WC gives HgZn2S3 (space group #25) a computed maximum gap around the Fermi energy of 0.695 eV and a computed E_LUMO − E_HOMO of 0.695 eV.
DFT-LDA predicts that Mo substituting for Hf (13-fold site) in Hf4Pd (space group I4/mmm) (1 in 20) has a near-Fermi-level density of states (DOS, window half-width ≈ 0.4 eV) of 1.018 states/eV per atom.
SOGGA gives a (110)-oriented surface of Nb5Te4 (space group #87) (7.3 Å slab) a work function of 3.74 eV.
PBEsol+DMFT gives Mn2Fe3Pd3Ni2 (space group P4mm) (remark: not the ground state) a maximum long-time d-shell magnetic moment in the paramagnetic phase of 3.737 μB and an instantaneous d-shell moment (maximum over sites) of 3.853 μB.
HSE06 hybrid DFT gives a (10-10)-oriented surface of Sc3PtGa5 (space group #189) (17.2 Å slab) a near-Fermi-level density of states (DOS, window half-width ≈ 0.2 eV) of 0.306 states/eV per atom.
r2SCAN meta-GGA gives a (010)-oriented surface of Au7Zn2Ga2 (space group #44) (18.5 Å slab) a mean NN distance of 2.651 Å, a separation of the film's two opposite outermost atomic planes of 17.18 Å and a minimum distance between any two atoms of 2.605 Å.
HISS predicts that Hg2Zn3S4Se (space group Cm) has a computed band gap of 2.09 eV.
r2SCAN meta-GGA gives the (110) surface of MgRhSb (space group F-43m) (6.6 Å film) a work function of 4.28 eV.
r2SCAN meta-GGA gives a (100)-oriented surface of In2GaAl2As5 (space group #5) (4.6 Å slab) an E_surf of 1.08 J m-2.
AM05 gives the Cr_Mg defect in trirutile-type MgBi2O6 (1 of 4 replaced) (remark: doubtful: the moment doesn't fit the electron count, so bands are partly filled on this k-mesh) a net magnetic moment of the simulation cell (spin only) of 2.973 μB and a largest local magnetic moment (spin contribution) of 2.522 μB.
GGA-PBEsol predicts that CrIr5 (space group P4/mmm) has an elastic constant C33 of 599.1 GPa, an elastic constant C44 of 259.9 GPa, a Poisson's ratio (Voigt–Reuss–Hill average) of 0.246, a longitudinal sound velocity vl (polycrystalline) of 5.701 km s⁻¹, an isotropic aggregate VS of 3.308 km s⁻¹ and an elastic-constant Debye temperature TD of 457.8 K.
TM predicts that the (110) surface of Ti2CrZn (space group P4/mmm) (6.5 Å film) has a computed band gap of 0.00 eV.